Computed values

crystal; space group; case; functional; remark; result; expt.
Ca1 H1 In1 Sn1; #156; -; rSCAN; -; theoretical smallest direct gap 1.181 eV; -
Cu1 F2 Li1; #166; -; DFT-r2SCAN; -; theoretical smallest direct gap 3.164 eV; -
Cu2 La1 Lu1 O2 Te2; #99; -; HISS; -; theoretical smallest direct gap 2.557 eV; -
H6 K2 Pd1; #225; keeping the Rb2PdH6 lattice; DFT-HSE06; -; theoretical smallest direct gap 4.656 eV; -
Cd1 Pb3 Se2 Te2; #160; -; DFT-PBEsol; -; theoretical smallest direct gap 0.548 eV; -
Al1 As3 Ga2; #119; +2% (001) biaxial strain, out-of-plane dimension fixed; DD-RSH-CAM; -; theoretical smallest direct gap 1.258 eV; -
alpha-GeTe; R3m; +2.25% shear strain between [0001] and [1-100]; DFT-HSE06; -; "theoretical smallest direct gap 1.024 eV; energy relative to the unstrained cell 1.400 meV/atom; shear stress 0.687 GPa"; -
Ba2 La1 Nb1 O6; #148; -; mBEEF; -; theoretical smallest direct gap 3.781 eV; -
Sn1 Sr4 Te5; #139; -; GW (G0W0@PBE); -; theoretical smallest direct gap 1.224 eV; -
ordered In0.25Ga0.25Al0.5Sb; #38; -; DFT (LDA); doubtful: the gap is so narrow that the bands may be crossed or inverted; theoretical smallest direct gap 0.104 eV; -
CaFe2O4-type strontium indate; -; +0.8% (001) biaxial strain; PBE0; -; theoretical smallest direct gap 4.177 eV; unstrained SrIn2O4 (tunnel structure, Pnma): band gap 3.6 eV
AgAl2O3Br; Cm; on the lattice of AgAl2O3I; HSE12; -; theoretical smallest direct gap 2.583 eV; -
Cu1 Ge1 In1 S4; #82; -; HSE12s; -; theoretical smallest direct gap 2.604 eV; -
S1 Se1 Tl1 Y1; #187; ε_[0001] = -3.6%, uniaxial; DFT-HSE06; -; "theoretical smallest direct gap 2.821 eV; energy relative to the unstrained cell 7.519 meV/atom; uniaxial stress, positive in tension -2.373 GPa"; -
CaPbWO6; P312; on the lattice of SrPbWO6; HISS; -; theoretical smallest direct gap 3.511 eV; -
Ag2 C3 Cu1 N3 S3; #8; +1.2% (001) biaxial strain; HSE12s; -; "theoretical smallest direct gap 3.678 eV; energy relative to the unstrained cell 0.285 meV/atom; mean in-plane stress, positive in tension 0.501 GPa"; -
O6 Pb2 Sb1 Y1; #12; shear strain of +1.5% between the [001] and [010] directions; DFT-HSE06; -; "theoretical smallest direct gap 3.520 eV; energy relative to the unstrained cell 0.677 meV/atom; shear stress 1.014 GPa"; -
Ag2 F6 Pd1; #162; -; PBE0; -; theoretical smallest direct gap 3.027 eV; -
ordered AuIn0.5Al0.5SSe; #5; -3% (010) biaxial strain; DFT-HSE06; -; theoretical smallest direct gap 2.815 eV; -
InAl3P4; P-4m2; at 1 GPa; WC; -; theoretical smallest direct gap 1.446 eV; -
rock salt barium oxide; -; shear strain of +1.5% between the [001] and [110] directions; DFT-r2SCAN; -; theoretical smallest direct gap 2.371 eV; unstrained BaO (NaCl type, Fm-3m): smallest direct gap 3.98 eV (single crystal, 2 K, direct gap at X point)
Ba1 Br2 Cl2 In2; #12; keeping the In2PbCl2Br2 lattice; M08-HX; -; theoretical smallest direct gap 4.940 eV; -
Al1 As1 H1 Na1; #186; -; GW (G0W0@HSE06); -; theoretical smallest direct gap 4.106 eV; -
ordered Cs0.4Li0.6At; #12; -; DFT-r2SCAN; -; theoretical smallest direct gap 3.494 eV; -
As2 S1 Te2; #166; under 1 GPa; evGW0@r2SCAN; -; theoretical smallest direct gap 0.756 eV; -
4H-SiC; P63mc; started as P63mc; LC-ωPBE; -; theoretical smallest direct gap 9.498 eV; SiC (cubic, F-43m): smallest direct gap 6.0 eV (300 K)
Ag2ZnGeS2Te2; Fmm2; -; DFT-HSE06; -; theoretical smallest direct gap 0.393 eV; -
K2LiScI2Br4; I4/m; -0.75% biaxial strain in the (110) plane; DD-r2SCANH; -; theoretical smallest direct gap 5.424 eV; -
ordered Sn0.25Si0.75; #59; ε_[010] = -1.5%, uniaxial; CAM-B3LYP; -; theoretical smallest direct gap 3.687 eV; -
As1 Ga2 In1 P2; #119; +3.6% (001) biaxial strain, out-of-plane dimension fixed; DFT-HSE06; -; theoretical smallest direct gap 1.064 eV; -
K2CaH3F; Immm; -0.5% biaxial strain in the (001) plane; DD-r2SCANH; -; theoretical smallest direct gap 6.496 eV; -
ordered Sc0.25Ga0.25Al0.5N; #65; +2% (100) biaxial strain; B3PW91; -; theoretical smallest direct gap 3.900 eV; -